Simulation summary

Rh [Fm-3m, cubic], titanium diffusion via vacancies, on Rh's site, paired with a vacancy of Rh; RPBE on r2SCAN geometries (remark: the same calculation in r2SCAN missed its lab check on differences between solutes); activation energy for diffusion including vacancy formation, thermal equilibrium vacancies: 3.46 eV; E_a for diffusion at constant c_v: 1.70 eV
rupture of the silicon–chlorine bond in Si(OSiH3)2(OH)-Cl (a molecular model of SiO2 with residual chlorine) by the OH⁻ ion in aqueous medium, 3 further explicit waters, etchant at 1 mol/L, direct path with no adduct; B3LYP-D4/C-PCM (remark: this method missed its lab check); ΔG(lower → upper point) at T = 25 °C using the barrier-determining pair from ωB97M-V: 56.6 kJ/mol
isolated neutral Be–Sn atom pair, lowest electronic state found, head-on collision, by centre-of-mass energy; scalar-relativistic r2SCAN (remark: not checked against measurements); r_min at 1 eV: 1.755 Å; r_min at 3 eV: 1.627 Å; r_min at 10 eV: 1.379 Å; r_min at 30 eV: 1.089 Å; r_min at 100 eV: 0.803 Å; r_min at 300 eV: 0.582 Å
unimolecular decomposition of isolated GeH(CF3)⁺ to H and a rearranged Ge(CF3)⁺ ion; ωB97M-V//ωB97X-D3(BJ) (remark: not checked against measurements); dissociation energy at 0 K: 0.66 eV
BRh6Sn4 [P6_3/mmc, hexagonal], r2SCAN structure; LAK + Boltzmann transport with a constant mean free path (remark: not checked against measurements); Δρ_⊥/ρ_0 (orbital, averaged over three axes, Bλ = 100 T·nm): 1.1 %; Δρ_⊥/ρ_0 (orbital, averaged over three axes, Bλ = 1000 T·nm): 43 %; orbital contribution to the longitudinal magnetoresistance at Bλ = 100 T nm, averaged over x, y and z: 0.41 %; orbital contribution to the longitudinal magnetoresistance at Bλ = 1000 T nm, averaged over x, y and z: 14 %
the reaction Ru(acac)2(CO)2(g) + 8/3 SiH2I2(g) → RuSi(s) + SiI4(g) + 2 CH3CHO(g) + 4/3 CH3CCH(g) + 2/3 SiI2(g) + 4 CO(g) + 3 H2(g), acac: acetylacetonate; rev-vdW-DF2 (remark: this method missed its lab check, putting depositions too far uphill); electronic reaction energy ΔE_r: 7.59 eV; reaction Gibbs energy at 200 °C with all gaseous species at partial pressures of 1 bar: 0.93 eV; reaction Gibbs energy at 300 °C with all gaseous species at partial pressures of 1 bar: -0.30 eV; reaction Gibbs energy at 400 °C with all gaseous species at partial pressures of 1 bar: -1.53 eV
bare W(110) surface, ordered monolayer of the thiol C11H22S (R-SH → RS* + ½ H2, R = undec-10-enyl); BEEF-vdW on rev-vdW-DF2 geometries (remark: not checked against measurements; a small difference, which magnifies errors); ΔE per added molecule (3.54 → 4.04 molecules/nm², ΔE < 0 favorable): -2.2 eV; ΔE per added molecule (4.04 → 4.72 molecules/nm², ΔE < 0 favorable): -2.8 eV
antipolar Pbca Hf0.5Zr0.5O2 (001) slab in vacuum (4 cation layers), indexed on a 10.0 × 5.2 × 5.1 Å cell, Hf and Zr in alternate planes, bare; r2SCAN on r2SCAN+rVV10 geometries (remark: not checked against measurements); surface energy (mean of both faces): 1.9 J/m²; energy with respect to the bulk monoclinic (P21/c) phase: 803.0 meV per cation; relative energy of the parent bulk polymorph, referenced to bulk monoclinic P21/c: 41.3 meV per cation; magnitude of the vacuum-level step across the film: 0.00 eV